DFT results

At the HSE06+BSE level, cubic double perovskite AlO6Sr2Ta (+2.4% [001] uniaxial strain, lateral dimensions fixed) shows a binding energy of the lowest Q = 0 exciton of 0.672 eV and a n_BSE(589 nm) of 2.115.

According to HSE06+BSE, BrCd2ClCs2F4 (I4mm, no. 107) has a binding energy of the lowest Q = 0 exciton of 0.873 eV, a first bright exciton energy EX of 3.624 eV and a n_BSE(589 nm) of 1.738.

At the HSE06+BSE level, Ca2LaNbO6 (R3) (+2% biaxial strain in the (0001) plane, other dimensions held) (remark: doubtful) shows a binding energy of the lowest Q = 0 exciton of 1.164 eV, a first bright exciton energy EX of 4.612 eV and a n_BSE(589 nm) of 2.135.

According to HSE06+BSE, ScAlN2 (P-4m2) has a binding energy of the lowest Q = 0 exciton of 0.421 eV and a n_BSE(589 nm) of 2.441.